Simulation summary

| Crystal | Case | Theory | Remark | IR intensity per cell with the field normal to the surface [km/mol] |
|---|---|---|---|---|
| amorphous SiO2 surface with 4.1 OH groups per nm² | band of the Hf-O stretch of OH bonded to Hf (the lower in wavenumber of 2 such; one mode per cell) at the reacting site before the step O-H* + O-Hf(OH)3* → (O)2Hf(OH)2* + H2O (earlier: HfCl4 binds at O-H and loses Cl as HCl, then H2O replaces the grafted group's Cl with OH, releasing HCl (three times)), 1.5 nm² cell | rev-vdW-DF2 | not checked against measurements; one small patch, and a learned potential made the glass | 6.7 |
| β-Si3N4(0001) with 6.0 NH2 and 6.0 NH per nm² | band of the antisymmetric N-H stretch of weakly hydrogen-bonded NH2 bonded to Si (one mode per cell) at the reacting site before the step N-H* + B2H6 → N-B2H5* + H2, 1.5 nm² cell | DFT (PBEsol) | not checked against measurements | 7.7 |